Computed values

Within RPBE//rev-vdW-DF2, a layer of atomically adsorbed fluorine on the (131) face of C54 TiSi₂ terminated by Si and Ti (indexed with a < b < c) (surface cell area 1.11 nm²) (remark: not checked against measurements) is found to have a mean formation energy per adsorbate (12.7 per nm², against F2(g)) of -3.51 eV.
Al on Hf's site in HfZrO4 in Pc (polar orthorhombic phase, Hf and Zr in alternate (001) planes, charge 0, spin 1/2, about C1 symmetry, nucleus: O with 1 Al at 1.97 Å, 1 Hf at 2.04 Å and 1 Zr at 2.17 Å, 2.46 Å from the atom with the most spin) was studied in HSE06 hybrid DFT (remark: a lower, rearranged state exists), where its principal ¹⁷O hyperfine value (smallest in size) equals -3.09 MHz, its principal ¹⁷O hyperfine value (middle in size) equals -3.52 MHz, its principal ¹⁷O hyperfine value (largest in size) equals -56.8 MHz and its core-polarization part of the isotropic ¹⁷O hyperfine coupling equals 14.9 MHz.
Within r2SCAN meta-GGA, an O atom (bonded to 2 In and 2 Zn; 2.97 Å from the defect) at an O vacancy holding one H (charge +1; as H on metal; the missing O was bonded to 2 In and 1 Ga; nearest metals In at 2.0 Å, Ga at 2.0 Å, In at 2.1 Å, Ga at 3.0 Å and In at 3.5 Å) in amorphous InGaZnO4 of low density (5.24 g/cm³) (remark: such values missed their lab check; a learned potential made the glass) is found to have a quadrupole coupling C_Q of ¹⁷O of 2.92 MHz and a field-gradient asymmetry η of 0.54.
Within ωB97M-V//ωB97X-D3(BJ), an intermediate in the gas-phase formation of HfClF₃ and TiCl₃F from HfF₄ and TiCl₄ via ligand exchange (singlet, both breaking and forming bonds present) (remark: not checked against measurements) is found to have an enthalpy at 298 K relative to the separated reactants of -46.3 kJ/mol.
Within LC-ωPBE-D3(BJ)/SMD//B3LYP-D4 with no outer waters and a literature proton hydration energy, the acid–base equilibrium [Ni(NH₂OH)(H₂O)₅]²⁺ ⇌ H⁺ + [Ni(NH₂O)(H₂O)₅]⁺ in aqueous medium (ligand, in any protonation state: hydroxylamine) (remark: the same calculation in ωB97M-V/SMD missed its lab check; the method's mean absolute error on like measurements is 4.1 log units) is found to have a pKa at 25 °C of 12.3.
Within r2SCAN meta-GGA, an N dangling bond (backed by three Ga) near the interface of Al2O3 on GaN(0001) (1.1 Å into the GaN from interface 2, the N face, (000-1), of GaN against Al2O3, total charge 0, reaction: N• + H2 → N-H + H) (remark: one path at one site in one model; the start was held apart, and is no minimum; the released atom ends up bonded, not free; not checked against measurements) is found to have a reaction energy (final less initial state) of -0.76 eV.
Within transition-state theory on HSE06-D3(BJ)//r2SCAN+rVV10 with a ωB97M-V cluster correction, the etch step (*O)3Hf(OH) + HF(g) + H2O(g) → (*O)3HfF + H2O(g) + H2O(g) (HF replacing OH, with H2O as the proton's relay; Hf in place of the reacting Si atom) on (101) surface of α-cristobalite SiO₂ with a single-silanol density of 4.9 nm⁻² (1.63 nm² surface cell) (remark: r2SCAN+rVV10 missed its lab check on barriers; a barrierless path may exist; the products lie above the transition state; the saddle may be that of another motion) is found to have a log10 of the rate constant of crossing the barrier in s⁻¹ (from an intermediate, 25 °C) of 2.1, a log10 of the rate constant of crossing the barrier in s⁻¹ (from an intermediate, 250 °C) of 7.1 and a log10 of the rate constant of crossing the barrier in s⁻¹ (from an intermediate, 600 °C) of 9.8.
Within B2GP-PLYP-D3(BJ)//ωB97X-D3(BJ), the gas-phase dissociation GaHBr2 → GaHBr + Br (remark: not checked against measurements) is found to have a bond dissociation energy at 0 K of 3.73 eV.